Simulation summary

1. rhombohedral Ag3 Na3 Sb2 [R-3m], ε_[0001] = +1%, uniaxial: DFT (r2SCAN) (remark: without LO-TO splitting) top zone-centre optical mode 218 cm⁻¹
2. monoclinic I1 La1 N2 Zr1 [P21/m], under 2 GPa pressure: hybrid DFT (HSE06) (remark: without LO-TO splitting) top zone-centre optical mode 691 cm⁻¹
3. thortveitite (Sc2Si2O7) [C2/m], under 3 GPa pressure: DFT (r2SCAN) (remark: without LO-TO splitting) top zone-centre optical mode 1179 cm⁻¹
4. tetragonal As1 Ga4 N2 P1 [I-42m]: hybrid DFT (HSE06) (remark: without LO-TO splitting) top zone-centre optical mode 521 cm⁻¹
5. Ti8PbGe3 [Imm2], at 5 GPa: DFT (r2SCAN) (remark: without LO-TO splitting) top zone-centre optical mode 327 cm⁻¹
6. trigonal Cd4 S1 Se1 Te2 [P3m1]: MACE-MPA-0 (machine-learned potential) (remark: without LO-TO splitting) top zone-centre optical mode 245 cm⁻¹
7. orthorhombic As3 Ga5 N2 [Imm2]: DFT (r2SCAN) (remark: without LO-TO splitting) top zone-centre optical mode 618 cm⁻¹
8. cubic Li1 Pd2 Sn1 [Fm-3m]: DFT (LDA) (remark: without LO-TO splitting) top zone-centre optical mode 366 cm⁻¹
9. tetragonal Mo1 Ru3 Si2 [P4/mmm]: SG4 (remark: without LO-TO splitting) top zone-centre optical mode 432 cm⁻¹
10. monoclinic Ga2 S1 Se2 [Cm], ε_biax = -4.5% in the (100) plane, all other strains zero: r2SCAN+D3(BJ) (remark: without LO-TO splitting) top zone-centre optical mode 374 cm⁻¹
11. trigonal Cu2 Mg3 Rh1 [P-3m1]: PET-OMat-S (machine-learned potential) (remark: without LO-TO splitting) top zone-centre optical mode 289 cm⁻¹
12. La3O4At [P4/mmm]: SG4 (remark: without LO-TO splitting) top zone-centre optical mode 504 cm⁻¹